wurtzite AlN with Mg on 12.5% of the cation sites and Zr on 12.5% of the cation sites, with the dopants filling adjacent basal planes in turn, stress-free, Al36Mg6Zr6N48 cell by r²SCAN+rVV10 => longitudinal acoustic velocity along c (open circuit) 9.67 km/s